DFT results

## Al<sub>5</sub>Ni<sub>4</sub>Ta (P4/mmm, tetragonal), (110) surface plane, 8.0 Å film
DFT-HSE06 results
vacuum work function: 4.6 eV

## AuLuSi (P-6m2, hexagonal), (11-20) surface plane, 8.5 Å film
DFT-r2SCAN results
average nearest-neighbour interatomic distance: 2.611 Å
vertical distance between the film's topmost and bottommost nuclei: 6.498 Å
min. internuclear distance: 2.463 Å

## BiPd<sub>5</sub>Mg<sub>4</sub> (P4/mmm, tetragonal), (101) surface plane, 9.5 Å film
DFT-r2SCAN results
electronic density of states near the Fermi level (within about 0.2 eV): 0.437 states/eV per atom

## Rh<sub>3</sub>Nb (Pm-3m, cubic)
DFT-HSE06 results
electronic density of states near the Fermi level (within about 0.2 eV): 0.369 states/eV per atom
average electron speed at the Fermi level: 6.870 10⁵ m/s

## YHOS (P2<sub>1</sub>/m, monoclinic), (010) surface plane, 9.7 Å film
DFT-HSE06 results
γ<sub>surf</sub>: 0.7 J m-2

## AuY<sub>5</sub>Te<sub>4</sub> (I4/m, tetragonal), (001) surface plane, 6.1 Å film
DFT-r2SCAN results
vacuum work function: 3.2 eV

## Fe<sub>2</sub>ScBa<sub>3</sub>O<sub>9</sub> (P-3m1, trigonal), neutral missing Fe atom, 30-atom cell
DFT-r2SCAN results
electronic density of states near the Fermi level (within about 0.4 eV): 0.234 states/eV per atom
spin polarization near E<sub>F</sub>: -80.71 %
total magnetic moment per cell: 12 Bohr magnetons
maximum site-projected spin moment: 2.414 Bohr magnetons

## ZnLi<sub>4</sub>N<sub>2</sub> (R-3m, rhombohedral), (11-20) surface plane, 3.6 Å film
DFT-HSE06 results
E<sub>vac</sub> − E<sub>VBM</sub>: 3.6 eV

## PtPdCu2 (Fm-3m), (110) surface, 6.3 Å film
MGGAC results
remark: doubtful
electronic density of states near the Fermi level (within about 0.2 eV): 1.158 states/eV per atom

## YBiO2F2 (P-4m2), neutral Y-on-Bi antisite, 24-atom cell
DD-RSH-CAM results
theoretical width of the largest electronic gap close to E<sub>F</sub>: 4.932 eV
theoretical energy gap between occupied and unoccupied states: 4.932 eV

## CuInO3 (R3m)
DFT-HSE06 results
electronic density of states near the Fermi level (within about 0.4 eV): 0.076 states/eV per atom

## CrAlSe3 (P21/m), sheet, 2 layers
r2SCAN+rVV10 results
electron affinity (EA): 4.8 eV

## GaMnB (Cmmm, orthorhombic), (110) surface plane, 11.1 Å film
DFT-r2SCAN results
electronic density of states near the Fermi level (within about 0.2 eV): 0.367 states/eV per atom
spin polarization near E<sub>F</sub>: -1.36 %
maximum site-projected spin moment: 2.882 Bohr magnetons

## Hg<sub>2</sub>Cd<sub>2</sub>S<sub>3</sub>Se (Pm, monoclinic), substitutional I on the Se site, 1 in 4
DFT-HSE06 results
remark: doubtful
energy of substitution: 0.8 eV

## AlGaCuTa (Pmmm, orthorhombic), neutral Cu-on-Ta antisite, 32-atom cell, from the pure elements
PET-OMat-S (machine-learned potential) results
defect formation energy: 1.1 eV

## LiRbTeCl<sub>6</sub> (P312, trigonal), neutral native Rb interstitial, 27-atom cell
DD-r2SCANH results
theoretical width of the largest electronic gap close to E<sub>F</sub>: 2.410 eV
theoretical energy gap between occupied and unoccupied states: 1.221 eV
total magnetic moment per cell: 1 Bohr magnetons
maximum site-projected spin moment: 0.199 Bohr magnetons